Simulation summary

Q: What does rSCAN give for Pb$_2$ZrNbO$_6$ [R3m, No. 160]?
A: The electronic density of states near the Fermi level (within about 0.2 eV) is 0.388 states/eV per atom.